{"formula": "AlAg15Mg4", "sg": "P4/mmm, tetragonal", "xc": "r²SCAN", "interband ε2 (0.5 eV)": 41, "interband ε2 (0.75 eV)": 14, "interband ε2 (1 eV)": 5.2, "interband ε2 (1.25 eV)": 3.1, "interband ε2 (1.5 eV)": 1.7, "interband ε2 (2 eV)": 0.91}
{"formula": "Mg2CdZn2S5", "sg": "I-4m2", "xc": "HSE06", "theoretical least direct gap [eV]": 3.38, "theoretical band gap with spin-orbit coupling [eV]": 3.36}